Within DFT-HSE06, Fe$_2$CrTi$_3$P$_6$O$_{24}$ (space group P1, #1) is found to have a calculated direct band gap of 1.54 eV.

Within DFT-r2SCAN, K3EuV2O8 (space group P21/m) is found to have a net magnetization of 0.43 μB/atom.

aragonite-type lead(II) carbonate was studied in DFT-r2SCAN, where its energy separation ΔE to the next valence band equals 0.01 eV.

C$_8$H$_4$Cl$_2$N$_2$S$_2$ (space group P-1, #2) was studied in r2SCAN+rVV10, where its hull distance equals 368 meV/atom, its atomization energy per atom equals 4.87 eV per atom and its density equals 1.79 g/cm³.